## RbKNa₂SeS (Imm2)
r2SCAN results
static permittivity: 8.5

## SrZn₂F₆ (C2/m), -1.2% biaxial strain in the (001) plane
r2SCAN results
static permittivity: 7.5

## Ti3Si4C7 (R3m)
PBEsol results
remark: doubtful
static permittivity: 19.3

## InNbO4 (Pnc2), -2.4% biaxial strain in the (001) plane
PBEsol results
static permittivity: 19.2